Calculated properties

formula & case & functional & remark & core-level Zr 3d5/2 binding energy (from the vacuum level of the adsorbate-free surface, calibrated to one measured line) [eV] \\
\hline
hydroxylated monoclinic ZrO2(-111), with 4.5 bridging OH per nm² & surface Zr atom (bonded to 6 O, and to N of the adsorbate; 1.5 Å below the adsorbate-free surface's top heavy atom; one of 2 alike) beside the adsorbed product of the step O-H* + Hf(NEtMe)4 → O-Hf(NEtMe)3* + HNEtMe, coverage 0.75 per nm² & HSE06 ΔSCF on r²SCAN+rVV10 geometries & its lab check passed, but had no case like this; its calibration, in a metal, may not carry over; the product may have lower forms; less sure for a transition metal in a compound & 186.12 \\